Simulation summary

DFT (r2SCAN) predicts that titanite-type CaSi2O5 has a G of 77 GPa and a Young's modulus E of 202 GPa. DFT (r2SCAN) predicts that ZnGa2GeAsP3 [P212121] has a G of 54 GPa and a Young's modulus E of 133 GPa. hybrid DFT (HSE06) predicts that GeWO4 [P213] has an E_form of -1.76 eV per atom. G₀W₀@r²SCAN, before the exciton gives ZnGa2GeP4 [I-42m] a calculated G0W0 band gap without excitonic effects of 2.17 eV. r²SCAN+rVV10 gives mercury(II) metavanadate [P-1] a crystal density of 5.71 g/cm³ and an atomization energy per atom of 5.15 eV per atom. hybrid DFT (HSE06) gives Bi4GeSe7 [P-3m1] a calculated smallest direct gap of 0.90 eV. RPBE gives Cu3GaS4 [I-42m] (slab: large) an energy of adsorption of COOH (GGA-RPBE) of -0.41 eV, an energy of adsorption of HCOO (GGA-RPBE) of -0.18 eV and an E_ads(COOH) − E_ads(HCOO) (RPBE) of -0.23 eV. vdW-DF3-opt2 gives a (11-22)-oriented surface of aluminum titanium sulfide AlTi2S6 [P-31m] a surface energy σ of 0.51 J m-2. DFT (r2SCAN) predicts that a neutral Co vacancy in Ta2CoIr3 [I41md] (Co-rich) has a formation energy E_f of 2.05 eV. DFT (r2SCAN) gives Hf3ZrCN3 [Pm-3m] a compression modulus of 270 GPa. DFT (r2SCAN) predicts that Y2Th3Pa2Ge2Si11 [Pm] has a total magnetic moment per atom of 0.00 μB/atom. DFT (r2SCAN) gives the Re-Mn-Co compound ReMnCo2 [Cmcm] a G of 115 GPa and a Young's modulus E of 293 GPa.